We ran HSE06 hybrid DFT on Nb_Zr–Sr_Zr in monoclinic ZrO2 (charge 0, spin 1/2, about C1 symmetry, nucleus: Zr with 7 O at 2.03 to 2.48 Å, 2.04 Å from the atom with the most spin) (remark: this charge is never the stable one; the isotropic part is numerically unsure by about 3 MHz; the isotropic part lacks core polarization) and found that its zirconium-91 principal hyperfine coupling (smallest in magnitude) is 13.5 MHz, its intermediate-magnitude principal value of the ⁹¹Zr hyperfine tensor is 14.8 MHz and its largest-magnitude principal value of the ⁹¹Zr hyperfine tensor is 16.5 MHz.